{"formula": "Al3CuNi3Pt", "sg": "P4mm", "case": "Rh_{Pt}, substitution level 1/4", "xc": "HSE06", "N(E) within ~0.4 eV of E_F [states/eV per atom]": 0.295}
{"formula": "Y25Sb5Se19Cl", "sg": "C2", "xc": "mBEEF", "N(E) within ~0.4 eV of E_F [states/eV per atom]": 0.477}
{"formula": "Hf6PdAs2", "sg": "P31m", "xc": "PBEsol", "N(E) within ~0.4 eV of E_F [states/eV per atom]": 0.613}
{"formula": "ordered Ge1.5Si5.5C", "sg": "P1", "case": "N_{C} (next to 4 Si), substitution level 1/4", "xc": "r2SCAN+SOC", "N(E) within ~0.4 eV of E_F [states/eV per atom]": 0.133}
{"formula": "Au2Sr4N", "sg": "I4/mmm", "case": "V_{Sr}× (10-fold site), 35 atoms per supercell", "xc": "r2SCAN", "N(E) within ~0.4 eV of E_F [states/eV per atom]": 0.476}
{"formula": "Fe3Sc", "sg": "R-3m", "xc": "PBEsol", "N(E) within ~0.4 eV of E_F [states/eV per atom]": 0.962, "spin polarization near the Fermi level [%]": -2.58, "largest local spin magnetic moment μ_spin [μB]": 1.791}
{"formula": "gamma′-AlCu3", "xc": "HSE06", "N(E) within ~0.4 eV of E_F [states/eV per atom]": 0.242}
{"formula": "La8As3Se5", "sg": "R-3m", "case": "I_{Se} (site 1 of 3), substitution level 1/10", "xc": "HSE06", "N(E) within ~0.4 eV of E_F [states/eV per atom]": 0.389}
{"formula": "LaYCo2", "sg": "Amm2", "xc": "r2SCAN", "N(E) within ~0.4 eV of E_F [states/eV per atom]": 1.122}
{"formula": "Ir4V2Ti2ScY", "sg": "C222", "xc": "PBEsol", "remark": "doubtful: it relaxed to a cell whose proportions differ from the given one's by over 8%", "N(E) within ~0.4 eV of E_F [states/eV per atom]": 0.786, "polycrystalline shear modulus in the Voigt-Reuss-Hill approximation [GPa]": 47.16, "Young's modulus E in the Hill approximation [GPa]": 129.8, "maximum phonon frequency at Γ (simulation cell) [1/cm]": 355.5, "YTiVIr2–ScTiVIr2 mixing energy (I-4m2 endmembers as reference) [meV per atom]": 2.678, "ν_H": 0.376}
{"formula": "Mo2TaC2", "sg": "P4/mbm", "xc": "LDA", "N(E) within ~0.4 eV of E_F [states/eV per atom]": 0.588}
{"formula": "WMnRu2", "sg": "Fm-3m", "case": "Mo substituting for W, 1 in 8", "xc": "PBEsol", "N(E) within ~0.4 eV of E_F [states/eV per atom]": 0.614, "spin polarization near the Fermi level [%]": 18.51, "net spin magnetisation per cell [μB]": 35.71, "largest local spin magnetic moment μ_spin [μB]": 3.518}